Computed values

According to r2SCAN+rVV10, Sb on Bi's site in rhombohedral Bi2Se3 (R-3m) has a QTAIM charge of the Sb atom with the defect in the 0 charge state of 1.00 e.